Relaxed structures from a DFT study of Ru(acac)3 adsorbed on Ru(0001) precovered with 3.1 C2H5 per nm²

They can include metastable forms and reference structures, such as a clean host or a free molecule. Learned potentials proposed many of the starting structures, and made any amorphous part.

A slab (C25H46O6Ru101, net moment 0.4 μB), relaxed in rev-vdW-DF2 with the first 50 atoms held:
178
Lattice="13.5531 0 0 -6.7765 11.7373 0 0 0 30" pbc="T T F"
Ru 0 1.565 6
Ru 2.711 1.565 6
Ru 5.421 1.565 6
Ru 8.132 1.565 6
Ru 10.842 1.565 6
Ru -1.355 3.912 6
Ru 1.355 3.912 6
Ru 4.066 3.912 6
Ru 6.777 3.912 6
Ru 9.487 3.912 6
Ru -2.711 6.26 6
Ru 0 6.26 6
Ru 2.711 6.26 6
Ru 5.421 6.26 6
Ru 8.132 6.26 6
Ru -4.066 8.607 6
Ru -1.355 8.607 6
Ru 1.355 8.607 6
Ru 4.066 8.607 6
Ru 6.776 8.607 6
Ru -5.421 10.955 6
Ru -2.711 10.955 6
Ru 0 10.955 6
Ru 2.711 10.955 6
Ru 5.421 10.955 6
Ru 1.355 0.782 8.138
Ru 4.066 0.782 8.138
Ru 6.777 0.782 8.138
Ru 9.487 0.782 8.138
Ru 12.198 0.782 8.138
Ru 0 3.13 8.138
Ru 2.711 3.13 8.138
Ru 5.421 3.13 8.138
Ru 8.132 3.13 8.138
Ru 10.843 3.13 8.138
Ru -1.355 5.477 8.138
Ru 1.355 5.477 8.138
Ru 4.066 5.477 8.138
Ru 6.777 5.477 8.138
Ru 9.487 5.477 8.138
Ru -2.711 7.825 8.138
Ru 0 7.825 8.138
Ru 2.711 7.825 8.138
Ru 5.421 7.825 8.138
Ru 8.132 7.825 8.138
Ru -4.066 10.172 8.138
Ru -1.355 10.172 8.138
Ru 1.355 10.172 8.138
Ru 4.066 10.172 8.138
Ru 6.777 10.172 8.138
Ru 2.712 1.566 10.249
Ru 0.004 6.263 10.236
Ru 2.712 6.251 10.245
Ru -4.053 8.599 10.249
Ru 0.006 1.564 10.271
Ru 5.435 1.559 10.282
Ru 8.126 1.559 10.279
Ru 10.824 1.557 10.301
Ru -1.356 3.916 10.268
Ru 1.35 3.913 10.27
Ru 4.061 3.921 10.273
Ru 6.777 3.91 10.278
Ru 9.479 3.907 10.274
Ru -2.703 6.264 10.268
Ru 5.406 6.26 10.258
Ru 8.125 6.252 10.297
Ru -1.359 8.585 10.28
Ru 1.345 8.61 10.266
Ru 4.069 8.593 10.267
Ru 6.76 8.589 10.306
Ru -5.404 10.966 10.274
Ru -2.719 10.955 10.271
Ru 0.011 10.964 10.284
Ru 2.699 10.958 10.302
Ru 5.418 10.955 10.256
Ru 4.02 0.792 12.315
Ru 12.217 0.799 12.328
Ru 2.652 3.111 12.319
Ru 5.394 3.147 12.337
Ru 8.1 3.137 12.347
Ru 10.878 3.148 12.324
Ru 0.036 3.153 12.318
Ru 1.324 5.437 12.304
Ru 6.776 5.522 12.317
Ru 9.486 5.475 12.339
Ru -0.054 7.77 12.315
Ru -4.045 10.16 12.341
Ru -1.322 10.182 12.342
Ru 4.099 10.18 12.331
Ru 6.799 10.199 12.304
Ru 6.698 0.721 12.388
Ru 1.283 0.775 12.392
Ru 9.455 0.781 12.396
Ru -1.394 5.444 12.385
Ru 4.067 5.381 12.399
Ru 2.677 7.748 12.382
Ru 8.141 7.801 12.356
Ru -2.756 7.856 12.397
Ru 5.382 7.864 12.433
Ru 1.387 10.111 12.373
C 0.119 0.111 14.09
C -2.407 4.68 14.138
C -3.926 8.585 14.08
H 12.583 0.487 14.231
H 5.382 3.464 14.23
H 8.646 3.533 14.195
H 10.91 3.547 14.224
H 8.558 8.158 14.228
H -4.12 9.737 14.19
H -1.075 10.406 14.242
H 6.735 10.717 14.22
C -0.82 11.541 14.229
C 4.691 4.399 14.261
H 3.956 0.821 14.447
H 10.141 5.163 14.364
C 2.108 8.257 14.432
C 4.706 8.553 14.438
O 1.781 9.616 14.448
O 4.437 9.946 14.382
C 3.462 7.766 14.482
O 9.412 0.728 14.616
H 7.363 2.273 14.616
H 0.027 7.654 14.629
H 5.379 5.124 14.739
H 2.917 3.218 14.802
H 0.12 11.497 14.804
H 3.566 6.768 14.912
C 4.866 0.512 15.031
C 8.262 2.796 14.984
H 1.205 6.376 15.055
C 1.019 7.459 15.102
C 3.567 4.008 15.228
H -0.563 4.354 15.251
H 6.69 8.777 15.276
H 1.849 0.145 15.426
C 0.822 0.537 15.391
C 9.302 1.804 15.37
C -1.502 4.919 15.361
C -3.239 8.251 15.417
H -2.218 8.661 15.447
H 5.252 1.436 15.488
H 0.88 1.634 15.455
H 2.912 4.863 15.454
H -1.243 5.979 15.463
H 6.009 7.145 15.453
C 5.765 8.218 15.477
H -3.17 7.163 15.55
Ru 3 10.698 15.668
H 7.988 3.462 15.816
H -2.315 11.606 15.837
H 3.965 3.623 16.188
H 0.922 7.779 16.159
H 0.273 0.156 16.271
H -1.996 4.594 16.296
H -3.804 8.662 16.275
C 10.079 2.048 16.502
H 5.398 8.485 16.481
O 1.456 11.398 16.747
O 3.248 9.11 16.869
O 4.25 11.641 16.934
H 9.96 3.034 16.954
C 10.971 1.168 17.148
H -0.671 1.957 17.722
C 1.028 10.872 17.84
H -1.051 11.402 17.839
C 2.601 8.923 17.963
H 2.921 6.805 18.09
C 11.918 1.7 18.19
H 6.802 0.927 18.458
C 1.555 9.723 18.451
C -0.153 11.579 18.453
H 11.526 2.61 18.664
C 3.033 7.696 18.728
H 12.107 0.932 18.952
H 4.1 7.776 18.985
H 1.095 9.412 19.389
H -0.355 11.235 19.474
H 2.451 7.555 19.646

A slab (C25H46O6Ru101, net moment 0.3 μB), relaxed in rev-vdW-DF2 with the first 50 atoms held:
178
Lattice="13.5531 0 0 -6.7765 11.7373 0 0 0 30" pbc="T T F"
Ru 0 1.565 6
Ru 2.711 1.565 6
Ru 5.421 1.565 6
Ru 8.132 1.565 6
Ru 10.842 1.565 6
Ru -1.355 3.912 6
Ru 1.355 3.912 6
Ru 4.066 3.912 6
Ru 6.777 3.912 6
Ru 9.487 3.912 6
Ru -2.711 6.26 6
Ru 0 6.26 6
Ru 2.711 6.26 6
Ru 5.421 6.26 6
Ru 8.132 6.26 6
Ru -4.066 8.607 6
Ru -1.355 8.607 6
Ru 1.355 8.607 6
Ru 4.066 8.607 6
Ru 6.776 8.607 6
Ru -5.421 10.955 6
Ru -2.711 10.955 6
Ru 0 10.955 6
Ru 2.711 10.955 6
Ru 5.421 10.955 6
Ru 1.355 0.782 8.138
Ru 4.066 0.782 8.138
Ru 6.777 0.782 8.138
Ru 9.487 0.782 8.138
Ru 12.198 0.782 8.138
Ru 0 3.13 8.138
Ru 2.711 3.13 8.138
Ru 5.421 3.13 8.138
Ru 8.132 3.13 8.138
Ru 10.843 3.13 8.138
Ru -1.355 5.477 8.138
Ru 1.355 5.477 8.138
Ru 4.066 5.477 8.138
Ru 6.777 5.477 8.138
Ru 9.487 5.477 8.138
Ru -2.711 7.825 8.138
Ru 0 7.825 8.138
Ru 2.711 7.825 8.138
Ru 5.421 7.825 8.138
Ru 8.132 7.825 8.138
Ru -4.066 10.172 8.138
Ru -1.355 10.172 8.138
Ru 1.355 10.172 8.138
Ru 4.066 10.172 8.138
Ru 6.777 10.172 8.138
Ru 0.005 6.265 10.234
Ru 2.713 6.253 10.245
Ru -4.052 8.599 10.249
Ru 0.01 1.553 10.268
Ru 2.71 1.559 10.258
Ru 5.435 1.56 10.284
Ru 8.128 1.558 10.279
Ru 10.825 1.555 10.301
Ru -1.355 3.917 10.271
Ru 1.35 3.916 10.267
Ru 4.062 3.921 10.273
Ru 6.777 3.91 10.278
Ru 9.48 3.907 10.273
Ru -2.703 6.265 10.266
Ru 5.408 6.258 10.255
Ru 8.126 6.252 10.295
Ru -1.359 8.587 10.28
Ru 1.345 8.611 10.268
Ru 4.068 8.595 10.265
Ru 6.761 8.59 10.294
Ru -5.412 10.966 10.285
Ru -2.716 10.953 10.27
Ru 0.011 10.965 10.285
Ru 2.699 10.957 10.301
Ru 5.422 10.956 10.263
Ru 4.017 0.789 12.317
Ru 12.232 0.79 12.339
Ru 2.663 3.126 12.314
Ru 5.396 3.148 12.338
Ru 8.102 3.136 12.347
Ru 0.033 3.157 12.306
Ru 10.875 3.153 12.32
Ru 1.324 5.447 12.303
Ru 6.778 5.519 12.315
Ru 9.487 5.476 12.339
Ru -0.053 7.773 12.316
Ru -4.056 10.166 12.337
Ru -1.319 10.183 12.344
Ru 4.115 10.186 12.333
Ru 6.78 10.173 12.299
Ru 6.698 0.723 12.389
Ru 1.283 0.806 12.414
Ru 9.459 0.781 12.394
Ru 4.068 5.382 12.398
Ru -1.392 5.452 12.384
Ru 2.678 7.753 12.382
Ru 8.14 7.808 12.353
Ru -2.756 7.861 12.397
Ru 5.384 7.862 12.425
Ru 1.39 10.113 12.374
C -2.412 4.69 14.132
C -3.91 8.585 14.08
H 5.37 3.46 14.234
H 8.628 3.538 14.203
H 10.909 3.557 14.226
H 8.574 8.157 14.222
H -4.103 9.737 14.183
H -1.072 10.405 14.243
C -0.826 11.543 14.229
H 12.536 0.816 14.268
C 0.14 0.911 14.276
C 4.667 4.386 14.261
H 3.932 0.79 14.447
H 10.132 5.168 14.354
C 2.127 8.274 14.436
C 4.735 8.532 14.434
O 1.819 9.636 14.447
O 4.513 9.936 14.378
C 3.475 7.771 14.481
O 9.443 0.736 14.605
H 7.374 2.256 14.64
H 0.043 7.696 14.646
H 0.278 1.925 14.701
H 2.89 3.187 14.766
H 5.34 5.115 14.752
H 0.114 11.505 14.807
H 3.566 6.771 14.908
H 7.238 10.574 14.886
C 4.852 0.504 15.029
C 8.272 2.79 14.995
H 1.207 6.406 15.071
C 1.033 7.491 15.116
C 3.53 3.98 15.207
H 6.749 8.611 15.234
H -0.571 4.384 15.259
C -6.172 11.592 15.283
C 9.332 1.812 15.36
H 2.866 4.83 15.426
C -1.511 4.949 15.354
H -1.251 6.011 15.437
C -3.236 8.26 15.425
H 5.225 1.439 15.476
H 5.927 7.059 15.484
C 5.782 8.15 15.468
H -2.213 8.663 15.459
H -5.099 11.713 15.501
H -3.178 7.173 15.57
Ru 3.058 10.713 15.653
H 8.002 3.448 15.835
H -2.316 11.599 15.842
H 3.913 3.591 16.17
H 0.947 7.816 16.172
H 6.814 11.646 16.23
H -2.006 4.642 16.294
H -3.805 8.685 16.273
C 10.133 2.067 16.472
H 5.458 8.485 16.467
O 1.51 11.41 16.729
H 10.02 3.055 16.921
O 3.313 9.132 16.861
O 4.308 11.662 16.912
C 11.041 1.193 17.106
H -0.56 1.911 17.615
C 1.083 10.885 17.822
H -0.994 11.419 17.808
C 2.667 8.945 17.955
C 12.023 1.733 18.109
H 2.992 6.829 18.092
H 6.856 0.937 18.447
C 1.616 9.742 18.439
C -0.102 11.589 18.431
H 11.687 2.688 18.535
C 3.104 7.724 18.725
H 12.186 1.001 18.911
H 4.172 7.808 18.978
H 1.158 9.432 19.378
H -0.313 11.237 19.448
H 2.526 7.586 19.646

A slab (C25H46O6Ru101, net moment 0.2 μB), relaxed in rev-vdW-DF2 with the first 50 atoms held:
178
Lattice="13.5531 0 0 -6.7765 11.7373 0 0 0 30" pbc="T T F"
Ru 0 1.565 6
Ru 2.711 1.565 6
Ru 5.421 1.565 6
Ru 8.132 1.565 6
Ru 10.842 1.565 6
Ru -1.355 3.912 6
Ru 1.355 3.912 6
Ru 4.066 3.912 6
Ru 6.777 3.912 6
Ru 9.487 3.912 6
Ru -2.711 6.26 6
Ru 0 6.26 6
Ru 2.711 6.26 6
Ru 5.421 6.26 6
Ru 8.132 6.26 6
Ru -4.066 8.607 6
Ru -1.355 8.607 6
Ru 1.355 8.607 6
Ru 4.066 8.607 6
Ru 6.776 8.607 6
Ru -5.421 10.955 6
Ru -2.711 10.955 6
Ru 0 10.955 6
Ru 2.711 10.955 6
Ru 5.421 10.955 6
Ru 1.355 0.782 8.138
Ru 4.066 0.782 8.138
Ru 6.777 0.782 8.138
Ru 9.487 0.782 8.138
Ru 12.198 0.782 8.138
Ru 0 3.13 8.138
Ru 2.711 3.13 8.138
Ru 5.421 3.13 8.138
Ru 8.132 3.13 8.138
Ru 10.843 3.13 8.138
Ru -1.355 5.477 8.138
Ru 1.355 5.477 8.138
Ru 4.066 5.477 8.138
Ru 6.777 5.477 8.138
Ru 9.487 5.477 8.138
Ru -2.711 7.825 8.138
Ru 0 7.825 8.138
Ru 2.711 7.825 8.138
Ru 5.421 7.825 8.138
Ru 8.132 7.825 8.138
Ru -4.066 10.172 8.138
Ru -1.355 10.172 8.138
Ru 1.355 10.172 8.138
Ru 4.066 10.172 8.138
Ru 6.777 10.172 8.138
Ru 8.121 6.258 10.22
Ru -0.003 1.563 10.289
Ru 2.697 1.556 10.282
Ru 5.432 1.566 10.274
Ru 8.133 1.553 10.259
Ru 10.845 1.556 10.286
Ru -1.331 3.906 10.273
Ru 1.363 3.91 10.256
Ru 4.076 3.912 10.272
Ru 6.776 3.921 10.278
Ru 9.484 3.923 10.291
Ru -2.728 6.26 10.282
Ru 0.004 6.258 10.282
Ru 2.703 6.272 10.272
Ru 5.437 6.255 10.266
Ru -4.067 8.575 10.274
Ru -1.353 8.612 10.267
Ru 1.356 8.612 10.252
Ru 4.056 8.609 10.278
Ru 6.787 8.593 10.281
Ru -5.427 10.971 10.275
Ru -2.7 10.953 10.26
Ru 0.006 10.962 10.252
Ru 2.705 10.955 10.26
Ru 5.42 10.963 10.284
Ru 4.094 0.778 12.317
Ru 12.197 0.764 12.348
Ru 2.732 3.14 12.307
Ru 8.104 3.145 12.325
Ru 10.841 3.149 12.313
Ru -1.366 5.487 12.325
Ru 1.34 5.5 12.322
Ru 4.073 5.486 12.317
Ru 6.853 5.502 12.322
Ru 0.053 7.83 12.317
Ru 5.402 7.819 12.348
Ru -4.072 10.148 12.284
Ru 6.77 10.129 12.329
Ru 1.373 10.173 12.317
Ru 4.047 10.194 12.324
Ru 6.735 0.738 12.401
Ru 9.5 0.775 12.395
Ru 5.473 3.171 12.365
Ru 9.515 5.436 12.402
Ru -2.663 7.845 12.362
Ru 2.781 7.8 12.392
Ru 8.138 7.863 12.393
Ru -1.345 10.085 12.386
Ru 1.315 0.727 12.487
Ru 0.035 3.151 12.469
C 10.683 4.731 14.088
C 3.972 7.126 14.101
C 8.152 9.211 14.079
H 10.945 3.607 14.183
H -1.834 5.223 14.223
H 4.066 5.984 14.244
H 5.081 7.458 14.223
H 7.23 9.906 14.172
H -4.552 9.979 14.207
O 4.504 0.889 14.288
O 2.46 3.255 14.346
H -2.628 8.234 14.274
C -1.79 9.035 14.258
C 5.906 1.154 14.394
C 6.159 2.639 14.422
H 7.259 2.862 14.441
C 1.111 3.579 14.438
C 9.729 0.895 14.524
H -0.077 7.637 14.482
O 1.665 0.657 14.588
C 0.378 1.116 14.597
C 0.119 2.561 14.589
H 1.382 5.749 14.558
H 10.646 1.465 14.745
H -2.284 9.85 14.82
H 3.841 10.669 14.815
H 8.903 1.516 14.906
H 6.726 5.202 15.021
C -0.627 8.432 15.047
H 2.081 10.69 15.021
H -0.795 2.862 15.111
C 0.947 4.903 15.14
H 6.141 10.999 15.207
C 2.998 11.274 15.207
H -0.105 5.142 15.344
H 0.121 9.188 15.322
C 9.958 5.008 15.416
H 2.254 7.421 15.448
C 3.33 7.632 15.408
C 8.126 8.473 15.428
C 13.056 0.3 15.527
Ru 3.145 1.732 15.524
C 5.541 3.443 15.466
H 9.035 4.415 15.469
H 9.681 6.066 15.504
H 7.325 7.72 15.454
H 3.455 8.718 15.489
H -0.541 11.077 15.533
C 6.454 0.41 15.599
H -4.473 7.957 15.6
H 7.533 0.553 15.692
H 12.069 0.753 15.66
C 6.181 4.746 15.866
H -0.972 7.927 15.972
H 1.511 4.851 16.088
O 4.53 3.087 16.152
H 5.421 5.443 16.244
H 10.588 4.74 16.285
H 3.8 7.164 16.293
H 7.971 9.182 16.263
H 3.137 11.347 16.307
H 0.017 0.289 16.507
H 5.974 0.796 16.516
O 3.624 0.166 16.69
H 6.903 4.561 16.68
O 1.866 2.473 16.907
H -3.409 9.51 17.729
C -3.702 11.632 17.819
C 1.601 1.914 18.033
H -0.337 2.784 18.329
C -3.235 10.337 18.434
C 2.129 0.693 18.486
H -2.149 10.384 18.612
C 0.609 2.668 18.882
H 0.991 3.68 19.085
H -3.744 10.118 19.38
H 1.78 0.336 19.454
H 0.407 2.163 19.833

A slab (C25H46O6Ru101), relaxed in rev-vdW-DF2 with the first 50 atoms held:
178
Lattice="13.5531 0 0 -6.7765 11.7373 0 0 0 30" pbc="T T F"
Ru 0 1.565 6
Ru 2.711 1.565 6
Ru 5.421 1.565 6
Ru 8.132 1.565 6
Ru 10.842 1.565 6
Ru -1.355 3.912 6
Ru 1.355 3.912 6
Ru 4.066 3.912 6
Ru 6.777 3.912 6
Ru 9.487 3.912 6
Ru -2.711 6.26 6
Ru 0 6.26 6
Ru 2.711 6.26 6
Ru 5.421 6.26 6
Ru 8.132 6.26 6
Ru -4.066 8.607 6
Ru -1.355 8.607 6
Ru 1.355 8.607 6
Ru 4.066 8.607 6
Ru 6.776 8.607 6
Ru -5.421 10.955 6
Ru -2.711 10.955 6
Ru 0 10.955 6
Ru 2.711 10.955 6
Ru 5.421 10.955 6
Ru 1.355 0.782 8.138
Ru 4.066 0.782 8.138
Ru 6.777 0.782 8.138
Ru 9.487 0.782 8.138
Ru 12.198 0.782 8.138
Ru 0 3.13 8.138
Ru 2.711 3.13 8.138
Ru 5.421 3.13 8.138
Ru 8.132 3.13 8.138
Ru 10.843 3.13 8.138
Ru -1.355 5.477 8.138
Ru 1.355 5.477 8.138
Ru 4.066 5.477 8.138
Ru 6.777 5.477 8.138
Ru 9.487 5.477 8.138
Ru -2.711 7.825 8.138
Ru 0 7.825 8.138
Ru 2.711 7.825 8.138
Ru 5.421 7.825 8.138
Ru 8.132 7.825 8.138
Ru -4.066 10.172 8.138
Ru -1.355 10.172 8.138
Ru 1.355 10.172 8.138
Ru 4.066 10.172 8.138
Ru 6.777 10.172 8.138
Ru 6.773 8.622 10.239
Ru 2.725 10.947 10.242
Ru 0.008 1.565 10.286
Ru 2.7 1.555 10.284
Ru 5.419 1.57 10.262
Ru 8.143 1.56 10.261
Ru 10.849 1.566 10.288
Ru -1.344 3.904 10.287
Ru 1.358 3.905 10.266
Ru 4.076 3.912 10.269
Ru 6.774 3.915 10.272
Ru 9.487 3.922 10.295
Ru -2.725 6.253 10.28
Ru -0.001 6.258 10.286
Ru 2.701 6.25 10.273
Ru 5.427 6.266 10.272
Ru 8.12 6.26 10.252
Ru -4.076 8.615 10.263
Ru -1.342 8.577 10.284
Ru 1.35 8.592 10.291
Ru 4.076 8.611 10.268
Ru 0.005 10.95 10.257
Ru 5.425 10.944 10.269
Ru -5.433 10.966 10.268
Ru -2.726 10.966 10.271
Ru 6.754 0.765 12.319
Ru 9.512 0.768 12.345
Ru 12.202 0.773 12.323
Ru 8.119 3.146 12.338
Ru 10.839 3.104 12.322
Ru 2.746 3.155 12.303
Ru -1.401 5.482 12.337
Ru 1.336 5.492 12.342
Ru 4.119 5.486 12.325
Ru 6.823 5.486 12.32
Ru 2.725 7.809 12.328
Ru 8.086 7.801 12.309
Ru -2.779 7.857 12.326
Ru -1.352 10.148 12.291
Ru 6.723 10.12 12.314
Ru 1.378 10.176 12.322
Ru 4.099 0.766 12.363
Ru 0.019 3.126 12.437
Ru 5.486 3.156 12.371
Ru 9.521 5.453 12.413
Ru -0.008 7.844 12.417
Ru 5.369 7.804 12.386
Ru -4.073 10.101 12.352
Ru 4.052 10.196 12.402
Ru 1.333 0.676 12.508
C 4.256 7.09 14.118
H 1.71 10.528 14.121
C 2.836 10.865 14.054
H 9.49 0.291 14.179
O 4.757 0.69 14.296
C 6.334 2.563 14.341
H 7.447 2.777 14.346
O 2.572 3.317 14.341
C -2.943 5.288 14.284
H -1.809 5.494 14.264
H 4.085 5.968 14.292
H 3.208 7.519 14.288
H -2.95 8.308 14.289
C -3.663 9.197 14.27
C 6.125 1.069 14.351
C 1.237 3.622 14.438
H 1.387 5.835 14.383
C 0.488 1.165 14.504
C -0.425 8.269 14.512
O 1.729 0.617 14.621
C 0.241 2.614 14.561
H 10.714 3.085 14.587
H 8.07 7.998 14.632
H -0.982 9.231 14.575
H -3.306 6.168 14.844
H -1.17 7.496 14.765
H -3.072 9.984 14.775
H 11.969 0.674 14.867
C 1.039 4.982 15.036
H 6.313 11.014 14.952
H -0.667 2.907 15.095
C 10.422 4.022 15.122
C -4.866 8.788 15.117
C 12.976 0.346 15.182
H 7.064 5.03 15.209
H -0.007 5.184 15.294
H 6.083 7.053 15.303
C 5.111 7.558 15.312
H 5.309 8.636 15.258
H -5.525 9.649 15.298
Ru 3.309 1.685 15.37
C 5.771 3.319 15.45
H 9.366 3.892 15.394
C 6.79 0.375 15.527
H 1.39 7.509 15.525
C 3.314 10.448 15.456
H -0.082 11.02 15.458
H 7.853 0.648 15.576
C 0.638 8.305 15.606
H 1.177 9.256 15.607
H 3.236 9.363 15.571
H 4.356 10.725 15.632
H 1.678 5.049 15.935
C 6.535 4.483 16.009
O 4.723 2.972 16.076
H 11.02 4.047 16.055
H -4.558 8.375 16.099
H 13.061 0.489 16.279
H 4.612 7.342 16.276
H 2.702 10.913 16.25
H 6.302 0.692 16.466
O 3.79 0.136 16.567
H 5.87 5.154 16.564
H 0.166 8.207 16.603
H 7.296 4.096 16.71
O 2.062 2.45 16.754
H -2.902 9.545 17.536
C -3.602 11.569 17.649
C 1.693 1.84 17.826
H -0.222 2.787 18.017
C 2.16 0.593 18.26
C -3.114 10.302 18.304
C 0.668 2.592 18.636
H -2.17 10.504 18.836
H 1.076 3.571 18.93
H -3.84 9.907 19.026
H 1.742 0.203 19.188
H 0.367 2.044 19.536

A slab (C25H46O6Ru101, net moment 0.9 μB), relaxed in rev-vdW-DF2 with the first 50 atoms held:
178
Lattice="13.5531 0 0 -6.7765 11.7373 0 0 0 30" pbc="T T F"
Ru 0 1.565 6
Ru 2.711 1.565 6
Ru 5.421 1.565 6
Ru 8.132 1.565 6
Ru 10.842 1.565 6
Ru -1.355 3.912 6
Ru 1.355 3.912 6
Ru 4.066 3.912 6
Ru 6.777 3.912 6
Ru 9.487 3.912 6
Ru -2.711 6.26 6
Ru 0 6.26 6
Ru 2.711 6.26 6
Ru 5.421 6.26 6
Ru 8.132 6.26 6
Ru -4.066 8.607 6
Ru -1.355 8.607 6
Ru 1.355 8.607 6
Ru 4.066 8.607 6
Ru 6.776 8.607 6
Ru -5.421 10.955 6
Ru -2.711 10.955 6
Ru 0 10.955 6
Ru 2.711 10.955 6
Ru 5.421 10.955 6
Ru 1.355 0.782 8.138
Ru 4.066 0.782 8.138
Ru 6.777 0.782 8.138
Ru 9.487 0.782 8.138
Ru 12.198 0.782 8.138
Ru 0 3.13 8.138
Ru 2.711 3.13 8.138
Ru 5.421 3.13 8.138
Ru 8.132 3.13 8.138
Ru 10.843 3.13 8.138
Ru -1.355 5.477 8.138
Ru 1.355 5.477 8.138
Ru 4.066 5.477 8.138
Ru 6.777 5.477 8.138
Ru 9.487 5.477 8.138
Ru -2.711 7.825 8.138
Ru 0 7.825 8.138
Ru 2.711 7.825 8.138
Ru 5.421 7.825 8.138
Ru 8.132 7.825 8.138
Ru -4.066 10.172 8.138
Ru -1.355 10.172 8.138
Ru 1.355 10.172 8.138
Ru 4.066 10.172 8.138
Ru 6.777 10.172 8.138
Ru 2.71 10.956 10.248
Ru 0.001 1.576 10.252
Ru 2.709 1.559 10.285
Ru 5.435 1.562 10.267
Ru 8.136 1.559 10.266
Ru 10.836 1.554 10.279
Ru -1.35 3.915 10.26
Ru 1.347 3.898 10.27
Ru 4.066 3.915 10.273
Ru 6.778 3.918 10.27
Ru 9.495 3.905 10.265
Ru -0.007 6.247 10.27
Ru -2.703 6.258 10.286
Ru 2.716 6.269 10.274
Ru 5.416 6.256 10.254
Ru 8.123 6.259 10.276
Ru -4.064 8.603 10.28
Ru -1.362 8.602 10.297
Ru 1.369 8.607 10.284
Ru 4.059 8.614 10.256
Ru 6.786 8.591 10.27
Ru -2.709 10.943 10.273
Ru -5.41 10.953 10.293
Ru -0.001 10.963 10.268
Ru 5.41 10.954 10.279
Ru 4.041 0.805 12.318
Ru 9.514 0.766 12.324
Ru 2.754 3.129 12.323
Ru 5.383 3.116 12.331
Ru 8.126 3.106 12.348
Ru 10.85 3.121 12.318
Ru -1.359 5.444 12.331
Ru 4.122 5.433 12.319
Ru -2.732 7.82 12.346
Ru -0.026 7.802 12.336
Ru 5.413 7.804 12.345
Ru 8.17 7.838 12.337
Ru 6.784 10.14 12.337
Ru -4.057 10.153 12.342
Ru 1.407 10.174 12.332
Ru 6.761 0.73 12.383
Ru 1.378 0.791 12.37
Ru 12.173 0.812 12.364
Ru -0.008 3.089 12.397
Ru 6.838 5.421 12.393
Ru 1.382 5.467 12.354
Ru 9.491 5.475 12.36
Ru 2.645 7.756 12.406
Ru 4.127 10.114 12.389
Ru -1.343 10.194 12.371
C 0.008 1.69 14.078
C 8.025 4.738 14.089
C 5.282 9.425 14.086
H 0.898 0.96 14.247
H 12.653 0.984 14.248
H 9.107 5.126 14.249
H 1.67 5.659 14.234
C 1.895 6.802 14.227
H 5.465 8.284 14.233
H 6.357 9.838 14.238
C -0.47 11.444 14.226
H 8.158 3.598 14.253
H -1.233 10.569 14.278
H -0.117 7.819 14.432
H 1.39 10.23 14.455
H 5.758 0.487 14.778
H 2.837 6.788 14.805
C 0.772 7.459 15.028
C 0.769 11.002 14.993
H 3.63 4.337 15.148
H 8.209 0.116 15.182
H 9.711 1.862 15.164
C 0.025 2.585 15.333
H 0.914 3.229 15.326
H 6.237 4.837 15.339
C 7.271 5.205 15.348
H -3.642 11.144 15.344
H -0.859 3.238 15.353
H 7.248 6.304 15.39
H 3.545 9.357 15.407
C 4.53 9.843 15.365
H 4.365 10.931 15.384
H 1.136 8.344 15.566
H 2.85 1.803 15.811
H 0.326 6.759 15.756
H 0.51 10.537 15.964
C 10.011 2.102 16.202
H 0.041 1.982 16.26
H 10.072 3.201 16.264
C 3.579 4.311 16.254
H 7.749 4.818 16.264
H 5.094 9.56 16.273
H 11.005 1.679 16.388
C 3.745 1.814 16.435
H -2.555 10.18 16.403
C -3.225 11.049 16.36
H 2.514 4.318 16.534
H 4.066 5.207 16.66
C 4.283 0.559 16.782
C 4.262 3.073 16.771
O 7.801 2.042 17.016
H -4.065 10.866 17.051
C 8.993 1.599 17.189
O 5.368 0.372 17.442
O 5.309 3.29 17.489
H 10.431 0.36 18.157
C 9.393 0.687 18.185
Ru 6.346 1.847 18.409
C 8.586 0.136 19.191
O 7.357 0.441 19.42
O 7.338 3.28 19.389
O 4.887 1.71 19.766
H 3.434 10.633 19.927
H 1.807 9.89 19.994
C 2.372 10.827 20.117
H 7.873 5.709 20.31
C 6.928 3.797 20.493
C 4.829 2.447 20.819
C 7.817 4.884 21.037
H 2.71 2.35 21.114
C 5.762 3.431 21.186
H 8.838 4.497 21.163
H 2.239 11.148 21.16
C 3.631 2.183 21.693
H 3.629 1.127 22.003
H 7.456 5.275 21.995
H 5.561 3.967 22.113
H 3.617 2.822 22.583
